Simulation summary

According to r2SCAN+D3(BJ), HfZrSnS3Se3 (Cm) has a volume per atom of 24 Å3/atom. According to LAK, NiAs-type ScTe (biaxially strained by -1.5% in the (10-10) plane) has a R at 589 nm of 15.63 %, a 589 nm refractive index of 1.616, an optical constant k at λ = 589 nm of 0.905, a 193 nm refractive index of 1.968 and an optical constant k at λ = 193 nm of 2.431. According to PBEsol, MnFe3In4 (P4/mmm) has a lowest zone-center optical phonon frequency (negative if imaginary) of 57.20 1/cm. At the r2SCAN+rVV10 level, C8H6Se2 (P21/c) (3 GPa) shows a calculated direct gap E_g,dir of 2.505 eV. According to HISS, Ba4Ni (Pm-3m) has a calculated band gap E_g of 0.0 eV. At the PBEsol level, B20 PtAl (-2.4% uniaxial deformation along [001], cell otherwise fixed) shows an electronic density of states near the Fermi level (within about 0.2 eV) of 0.192 states/eV per atom, a strain energy per atom of 9.055 meV atom⁻¹ and a tension-positive uniaxial stress of -8.418 GPa. At the PBEsol+DMFT level, Sc2MnZrO6 (R3) (on the lattice of Sc2MnTiO6) shows a max. long-lived d moment (PM state) of 4.799 μB and a largest instantaneous d-shell moment m_inst of 4.819 μB. At the r2SCAN level, ZrTi2MoZn2 (Cmmm) (-1.5% uniaxial strain along [001]) shows a volume per atom of 17 Å3/atom. According to PBEsol, GaAl2N3 (P3m1) (remark: doubtful) has an average electron effective mass of 0.25 m₀. At the r2SCAN level, CsLaS2 (R-3m) (biaxially strained by -0.8% in the (11-20) plane) (remark: doubtful) shows an average electron effective mass of 0.57 m₀. At the PBE0 level, Pb3ZnTe4 (P-43m) shows a calculated band gap E_g of 1.0 eV. According to PBEsol, SrCuSCl (P4/nmm) (remark: doubtful) has a mean clamped-ion dielectric constant of 6.471 and a long-wavelength refractive index n_∞ averaged over polarisation directions of 2.544.